Simulation summary

According to LAK on r2SCAN geometries, a Ga atom (bonded to 5 O; 3.71 Å from the defect) at an O vacancy holding one H (charge -1; as H on metal; the missing O was bonded to 3 Ga; nearest metals Ga at 1.7 Å, Ga at 1.7 Å, Ga at 2.0 Å, Ga at 3.3 Å and Ga at 3.3 Å) in glassy Ga2O3 (remark: such values missed their lab check; a learned potential made the glass; metals trap two of the electrons) has a ⁷¹Ga NMR quadrupolar coupling parameter C_Q of 19.8 MHz. At the LAK on r2SCAN geometries level, a Ga atom (bonded to 4 O; 2.78 Å from the defect) at an O vacancy holding one H (charge -1; as H on metal; the missing O was bonded to 3 In and 1 Ga; nearest metals Ga at 2.0 Å, In at 2.3 Å, In at 2.3 Å, In at 2.4 Å and Ga at 2.8 Å) in amorphous In-Ga-Zn oxide (In:Ga:Zn = 2:3:1) (remark: such values missed their lab check; a learned potential made the glass; it may ionize in a larger cell; metals trap two of the electrons, and in HSE06 such forms are almost never as stable as charge +1; includes a lasting rearrangement of the glass) shows a ⁷¹Ga NMR quadrupolar coupling parameter C_Q of -11.8 MHz. At the r2SCAN with semicore states level, a Ga atom (bonded to 4 O at 1.79 to 1.96 Å) in amorphous In-Ga-Zn-O (In:Ga:Zn = 1:4:1) (defect-free, quenched sample 7) (remark: such values missed their lab check; a learned potential made the glass) shows a ⁷¹Ga NMR quadrupolar coupling parameter C_Q of 31.8 MHz. According to HSE06 on r2SCAN geometries, a Ga atom (bonded to 4 O; 3.64 Å from the defect) at an O vacancy holding two H (charge 0; as two H on metals; the missing O was bonded to 3 Ga; nearest metals Ga at 1.8 Å, Ga at 2.1 Å, Ga at 2.2 Å, Zn at 3.4 Å and Ga at 3.5 Å) in a-GaZnO (Ga:Zn = 2:1) (remark: such values missed their lab check; a learned potential made the glass; the sign means little, as η is near 1) has a ⁷¹Ga NMR quadrupolar coupling parameter C_Q of 21.0 MHz. At the LAK on r2SCAN geometries level, a Ga atom (bonded to 4 O at 1.82 to 1.90 Å) (the lower in coupling of 2 such) in a-InGaO (In:Ga = 1:5) (defect-free, quenched sample 7) (remark: such values missed their lab check; a learned potential made the glass) shows a ⁷¹Ga NMR quadrupolar coupling parameter C_Q of 21.8 MHz. According to LAK on r2SCAN geometries, a Ga atom (bonded to 5 O at 1.87 to 2.03 Å) in a-InGaO (In:Ga = 1:2) (defect-free, quenched sample 7) (remark: such values missed their lab check; a learned potential made the glass) has a ⁷¹Ga NMR quadrupolar coupling parameter C_Q of 11.5 MHz. At the HSE06 on r2SCAN geometries level, a Ga atom (bonded to 4 O; 2.88 Å from the defect) at an O vacancy holding one H (charge +1; as H on metal; the missing O was bonded to 2 Ga and 1 Zn; nearest metals Ga at 1.8 Å, Ga at 2.2 Å, Zn at 2.4 Å, Ga at 2.9 Å and Ga at 3.1 Å) in amorphous Ga-Zn oxide (Ga:Zn = 5:1) (remark: such values missed their lab check; a learned potential made the glass) shows a ⁷¹Ga NMR quadrupolar coupling parameter C_Q of 17.8 MHz. At the LAK on r2SCAN geometries level, a Ga atom (bonded to 3 O and 1 H; to 4 O without the defect; 1.79 Å from the defect) at an O vacancy holding one H (charge +1; as H on metal; the missing O was bonded to 2 In and 2 Ga; nearest metals Ga at 1.8 Å, Ga at 2.1 Å, In at 2.5 Å, In at 2.6 Å and In at 3.6 Å) in amorphous In-Ga-Zn-O (In:Ga:Zn = 3:2:1) (remark: such values missed their lab check; a learned potential made the glass) shows a ⁷¹Ga NMR quadrupolar coupling parameter C_Q of -36.2 MHz. According to HSE06 on r2SCAN geometries, a Ga atom (bonded to 4 O; 3.53 Å from the defect) at interstitial H (charge -1; as H on metal; nearest metals In at 1.8 Å, In at 2.0 Å, In at 3.0 Å, In at 3.4 Å and Ga at 3.5 Å) in a-InGaO (In:Ga = 2:1) (remark: such values missed their lab check; a learned potential made the glass; usually not the lowest form at this charge; includes a lasting rearrangement of the glass) has a ⁷¹Ga NMR quadrupolar coupling parameter C_Q of -13.3 MHz. At the HSE06 on r2SCAN geometries level, a Ga atom (bonded to 4 O; 3.29 Å from the defect) at interstitial H (charge -1; as a hydroxyl; nearest metals Zn at 2.5 Å, Zn at 2.6 Å, Zn at 3.0 Å, Ga at 3.0 Å and Zn at 3.2 Å) in a-GaZnO (Ga:Zn = 1:1) (remark: such values missed their lab check; a learned potential made the glass; metals trap two of the electrons) shows a ⁷¹Ga NMR quadrupolar coupling parameter C_Q of 7.5 MHz. According to LAK on r2SCAN geometries, a Ga atom (bonded to 4 O; 3.46 Å from the defect) at an O vacancy holding one H (charge +1; as H on metal; the missing O was bonded to 1 In and 2 Ga; nearest metals Ga at 1.9 Å, In at 2.1 Å, Ga at 2.4 Å, Zn at 2.8 Å and In at 3.6 Å) in amorphous In-Ga-Zn-O (In:Ga:Zn = 1:2:1) (remark: such values missed their lab check; a learned potential made the glass) has a ⁷¹Ga NMR quadrupolar coupling parameter C_Q of 20.9 MHz.